Q: What does BEEF-vdW give for Ga3Al4P6Sb (R3m) (remark: doubtful: it includes the strain energy of another functional's geometry)?
A: The energy of formation is -0.46 eV/atom.

Q: What does DFT (PBEsol) give for MnCuPtAu (Pmmm)?
A: The energy of formation is -0.15 eV/atom.

Q: What does AM05 give for YScAg3 (Cmcm) (remark: doubtful: it includes the strain energy of another functional's geometry)?
A: The energy of formation is -0.27 eV/atom.

Task: estimate the DFT-LDA result for Sc6TaNbO2 (Fm-3m).
Answer: energy of formation -1.26 eV/atom

Q: What does mBEEF give for NiPtH6 (R-3)?
A: The energy of formation is 0.16 eV/atom.

Q: What does MACE-MPA-0 (machine-learned potential) give for B2 Li1 Ru2 (#127)?
A: The energy of formation is -0.36 eV/atom.

Task: estimate the SevenNet-l3i5 (machine-learned potential) result for As2 Cd2 Ge2 P1 Sb1 (#5).
Answer: energy of formation -0.07 eV/atom

Task: estimate the OFR2 result for N5 Nb1 Ta4 (#187).
Answer: energy of formation -1.40 eV/atom